## ordered In0.75Ga0.25N (P-43m)
r²SCAN results
magnetic moment: 0.00 μB per atom